Calculated properties

HSE06 run on Cu2ZnSiTeS3 in Cm, temperature: 300 finished: largest eigenvalue of the κ_l tensor at 300 K (HSE06 + BTE) = 5.31 W/mK, isotropic average of κ_l at 300 K in the absence of isotopic disorder (HSE06 Boltzmann transport calculation) = 4.75 W/mK, fraction of the scattering of heat-carrying phonons arising from four-phonon (4ph) processes in an HSE06 Boltzmann transport calculation at 300 K = 12.2 %, phonon mean free path at 50% cumulative lattice thermal conductivity at 300 K (BTE, HSE06) = 118.9 nm, HSE06 lattice thermal conductivity in the a direction at 300 K from the phonon BTE = 5.30 W/mK, lattice thermal conductivity along the b axis at 300 K from the Boltzmann transport equation with HSE06 = 4.25 W/mK
HSE06+D3 run on Sr₂CdAs₂ in Cmc2₁, no. 36 finished: formation energy from the elements = -1.12 eV atom⁻¹
the bands' velocities (r²SCAN, with PBEsol's spin-orbit correction) run on Hf₂Ti₃C₄ in C2/m, no. 12 finished: unscreened plasma frequency ω_p from the r²SCAN functional = 3.49 eV
r²SCAN run on CaCu₂Si in P6₃/mmc, no. 194 finished: percentage of the positive CTE contribution offset by negative-Grüneisen modes at 300 K (r2SCAN) = 0.00 %, α_V/3 at 300 K (r2SCAN, full QHA) = 16.3 10⁻⁶/K
r²SCAN run on GeVO₂ in R3̄m, no. 166 finished: ρ = 5.43 g cm⁻³, formation energy with respect to competing phases = 184 meV/atom, energy of cohesion = 5.38 eV atom⁻¹, density of states at the Fermi level = 0.18 per eV per atom
r²SCAN run on TlNb₆Se₈ in P3̄, no. 147 finished: unscreened plasma frequency ω_p from the r²SCAN functional = 2.22 eV, r2SCAN square-wire resistivity ρ (w = 8 nm, T = 300 K) = 95.2 μΩ·cm, electrical resistivity due to phonon scattering at 77 K, calculated with Ziman's formula and the r2SCAN functional = 56.82 μΩ·cm, Drude scattering time τ at 300 K = 3.7 fs, temperature coefficient of the phonon-limited resistivity at 300 K in r2SCAN = 0.345 % per K, ρ_max/ρ_min over crystal directions in r2SCAN = 63.97
r²SCAN+rVV10 run on cadmium polonide in F4̄3m, no. 216 finished: net magnetization = 0.00 μB per atom
r²SCAN run on lithium zinc orthogermanate in Pc, no. 7 finished: ρ = 4.16 g cm⁻³, formation energy with respect to competing phases = -35 meV/atom, energy of cohesion = 4.53 eV atom⁻¹
LDA run on pyrochlore LHO finished: mean atomic volume = 13.6 Å3/atom
r²SCAN run on V₃Mo₃Si₂(112̄3) slab in R32, no. 155 finished: surface energy per unit area = 2.97 J/m^2
r²SCAN run on ThCr2Si2-type LaCo₂P₂(001) slab finished: surface energy per unit area = 1.22 J/m^2
Boltzmann equation in r²SCAN+rVV10 run on Ca₃PbSe₄ in Pmmm, no. 47 finished: off-diagonal fraction κ_OD/κ_L at 300 K (BTE, r2SCAN) = 3.37 %, max/min LTC anisotropy at 300 K (DFT-r2SCAN + BTE) = 1.55, minimum over directions of the lattice thermal conductivity κ_l at 300 K from r2SCAN Boltzmann transport = 3.98 W/mK, r2SCAN BTE mode-averaged phonon linewidth normalized by frequency at 300 K = 1.59 %, Tr(κ_L)/3 at 300 K from DFT (r2SCAN) and the Boltzmann transport equation = 4.88 W/mK
LDA run on K₂ZrGe₂O₇ in C2/c, no. 15 finished: formation energy from the elements = -2.51 eV atom⁻¹
r²SCAN run on YNi₃Si₂ in P6/mmm, no. 191 finished: hyperbolic bandwidth = 0.00 eV, C* = 2, CIELAB L* = 71, a* = 1, colour coordinate b* = 1, smallest principal value of ħω_p = 3.85 eV
r²SCAN+U run on GaV₂O₆ in Cm, no. 8 finished: shear modulus G = 63 GPa, Young's modulus E = 164 GPa
TASK run on Rb₆Si₁₀O₂₃ in Amm2, no. 38 finished: theoretical E_g,dir^TASK − E_g,fund^TASK = 0.07 eV
r²SCAN+U run on BaCu₂O₄ in I4₁/a, no. 88 finished: shear modulus G = 31 GPa, Young's modulus E = 85 GPa
spin-polarised G0W0 from HSE06 run on tetragonal cupric chromite in I4₁/amd, no. 141, start: HSE06 finished: E(lowest unoccupied d) − E_CBM (G₀W₀/HSE06) = 0.00 eV
BSE on r²SCAN run on C₂Cl₄F₂ in Pnma, no. 62, element: C, site: C2 finished: BSE core-exciton binding energy of the first C K-edge peak = 5.1 eV, C K-edge linear dichroism = 13.40 Mb
r²SCAN run on AgCd₂GaS₄ in Pmn2₁, no. 31 finished: maximum electromechanical coupling coefficient k_t² = 1.7 %, largest d_33 over all crystal orientations = 7.5 pC/N, maximum longitudinal piezoelectric stress coefficient = 0.38 C/m2, largest transverse piezoelectric stress coefficient e31,f of a film clamped in plane = 0.43 C/m2, largest g_33 over all crystal orientations = 86.2 mV m/N, maximum energy harvesting figure of merit e31,f²/ε = 2.2 GPa
r²SCAN run on Lu₆TeO₁₂(213̄1) slab in R3̄, no. 148 finished: surface energy per unit area = 1.28 J/m^2
r²SCAN+rVV10 run on stannic sulfate in C2/c, no. 15 finished: mean atomic volume = 13.5 Å3/atom
r²SCAN run on LaIr₃Ge₂ in P6/mmm, no. 191 finished: formation energy from the elements = -0.73 eV atom⁻¹
r²SCAN run on La₂MgSb₄ in P4̄m2, no. 115 finished: formation energy from the elements = -0.99 eV atom⁻¹